crystal, space group, method, remark, result
CaIr2Ga2, P4/mbm, vdW-DF2, doubtful: it includes the strain energy of another functional's geometry, formation energy from the elements -0.39 eV/atom
C₁₀H₁₂As₂O₄, #2, DSH, -, theoretical band gap 6.70 eV